Calculated properties

According to r2SCAN ΔSCF on r2SCAN+rVV10 geometries, a Cl atom (in Cl3Si; bonded to Si) of the adsorbed product of the step SiCl3* → SiCl2* + Cl* (earlier: Si2Cl6 dissociates at its bond to SiCl3; SiCl3 = trichlorosilyl) on bare, unpassivated (-111) surface of the monoclinic polymorph of ZrO2 (areal coverage of 0.75 per square nanometer) (remark: not checked against measurements; the product may have lower forms) has a Cl 2p3/2 XPS chemical shift referenced to the Cl atom bonded to Si in the free Si2Cl6 molecule of -2.63 eV, an initial-state component of the Cl 2p3/2 binding energy shift with respect to Cl bound to Si in gaseous Si2Cl6 of -1.45 eV and a Cl 2p3/2 core-level shift minus its initial-state part, relative to Cl bonded to Si in gas-phase Si2Cl6 of -1.18 eV.
According to HSE06 ΔSCF on r2SCAN+rVV10 geometries, a Cl atom (in Cl5W; bonded to W; Cl-W 2.32 Å; one of 2 alike) of reacted WCl6 (split into Cl5W (on Hf and O) and Cl (on Hf)) on hydroxylated monoclinic HfO2(-111) surface (2.3 terminal OH/nm², 2.3 bridging OH/nm²) (areal coverage of 0.76 per square nanometer) (remark: not checked against measurements; other products may be lower; less sure, as electrons probably drifted into a level that the hole pulls down) has a Cl 2p3/2 XPS chemical shift referenced to the Cl atom bonded to W in the free WCl6 molecule of -1.83 eV.